First-principles data

LDA run on Hg3SeTe2 [Cm, No. 8], Imm2 ordered phase (remark: doubtful: it includes the strain energy of another functional's geometry) finished: E − E(Cc ordering) = 0.628 meV per atom
r²SCAN run on MnFe3PtNi3 [Imm2] finished: volume per atom = 12 Å³/atom
LDA run on TiCo2CuAlGa [Pmm2, No. 25], Pmm2 site ordering, fraction of unlike pairs = 50% (remark: doubtful: it includes the strain energy of another functional's geometry) finished: E_form = -0.4 eV/atom
SevenNet-l3i5+D3(BJ) (machine-learned potential) run on Sb8S9 [R-3m, No. 166], -2.4% [1-100] uniaxial strain, lateral dimensions fixed finished: E_strained − E_unstrained = 3.880 meV per atom, σ_uniaxial (tensile > 0) = -2.204 GPa